HgIn4As4Se in R3m, at 300 K | r2SCAN+rVV10 | median group velocity of heat-carrying phonons along the direction of lowest thermal conductivity 1.6 km/s | median τ of heat-carrying phonons along the direction of lowest κ 24 ps
Mg₂PdO₄ in Imma, T = 600 K | r2SCAN | lattice thermal conductivity 17 W m⁻¹ K⁻¹ | κ_lat without phonon-isotope scattering 17 W m⁻¹ K⁻¹ | lattice thermal conductivity of a polycrystal with 100 nm grains 10 W m⁻¹ K⁻¹ | phononic thermal diffusivity 4.8 mm²/s | heat capacity at constant volume (C_v) 3.48 MJ/(m³ K) | heat-capacity-weighted anharmonic linewidth (% of frequency) 1.5
Sr₈CaP₆ in R3̄, negative charge carriers (e⁻) | HSE06 + spin-orbit coupling | thermoelectric power (TEP) at 900 K with doping of 1e+18 per cubic centimetre -592 μV K⁻¹ | thermoelectric power (TEP) at 900 K with doping of 1e+19 per cubic centimetre -396 μV K⁻¹ | thermoelectric power (TEP) at 900 K with doping of 1e+20 per cubic centimetre -207 μV K⁻¹ | thermoelectric power (TEP) at 900 K with doping of 1e+21 per cubic centimetre -67 μV K⁻¹
anorthite (CaAl2Si2O8) in P-1 | r2SCAN | E above hull 4 meV per atom | atomisation energy per atom 6.42 eV atom⁻¹ | density ρ 2.77 g/cm3 [observed: density = 2.77 g/cm³ (anorthite, 298 K, approximate)]